DFT results

Task: estimate the HSE12 result for Co substituting for Pd (14-fold site) in Pd3B in Pnma (1 in 24).
Answer: average DOS within approximately ±0.4 eV of the Fermi level 0.259 states/eV per atom, spin polarisation in the vicinity of the Fermi level -1.55 %, net μ_spin per cell 2.065 μ_B and max. atomic spin moment m_s 2.095 μ_B

Task: estimate the r²SCAN result for a cadmium dopant on an indium site (Cd_{In}) (4-fold site) in orthorhombic MgLa2Zn4In3 in C222, #21 (1 of 9 replaced).
Answer: average DOS within approximately ±0.4 eV of the Fermi level 0.399 states/eV per atom

Task: estimate the PBEsol result for tetragonal Ti9ScAl26 in I4/mmm, #139.
Answer: average DOS within approximately ±0.4 eV of the Fermi level 0.508 states/eV per atom

Q: What does r2SCAN+rVV10 give for the neutral iron vacancy (V_{Fe}) in tetragonal MnFe2Rh9 in P4/mmm, #123 (48-atom host supercell) (remark: not the ground state)?
A: The average DOS within approximately ±0.4 eV of the Fermi level is 1.151 states/eV per atom, the spin polarisation in the vicinity of the Fermi level is 11.63 % and the max. atomic spin moment m_s is 3.873 μ_B.

Q: What does optB88-vdW give for Pd3PtP2Te6 in P-3m1?
A: The average DOS within approximately ±0.4 eV of the Fermi level is 0.402 states/eV per atom.

Task: estimate the r²SCAN result for a lead dopant on an aluminum site (Pb_{Al}) (9-fold site) in monoclinic La3Cu2Al3 in P2_1/m, #11 (1 of 12 replaced).
Answer: average DOS within approximately ±0.4 eV of the Fermi level 0.687 states/eV per atom

Task: estimate the LDA result for a neutral strontium-on-titanium antisite (Sr_{Ti}) in cubic Sr2TiTaO6 in Fm-3m, #225 (40-atom host supercell).
Answer: average DOS within approximately ±0.4 eV of the Fermi level 0.115 states/eV per atom

Task: estimate the MGGAC result for a neutral Ga vacancy (next to 6 Mg and 3 Sc) in MgScGa in P31m (27-atom cell).
Answer: average DOS within approximately ±0.4 eV of the Fermi level 0.363 states/eV per atom

Q: What does PBEsol give for La substituting for Ba (site 2 of 2) in Ba4TiRu3O12 in R-3m (1 in 8)?
A: The average DOS within approximately ±0.4 eV of the Fermi level is 0.445 states/eV per atom, the spin polarisation in the vicinity of the Fermi level is -18.59 %, the net μ_spin per cell is 5.084 μ_B and the max. atomic spin moment m_s is 0.719 μ_B.

Task: estimate the vdW-DF-cx result for AgS2 in Pa-3.
Answer: average DOS within approximately ±0.4 eV of the Fermi level 0.476 states/eV per atom

Task: estimate the r²SCAN result for a lead dopant on an aluminum site (Pb_{Al}) in tetragonal Ni2CuAl in I4/mmm, #139 (1 of 8 replaced).
Answer: average DOS within approximately ±0.4 eV of the Fermi level 0.390 states/eV per atom

Task: estimate the PBEsol result for orthorhombic ordered Sr0.5Ca0.5Co2B2 in F222, #22.
Answer: average DOS within approximately ±0.4 eV of the Fermi level 0.308 states/eV per atom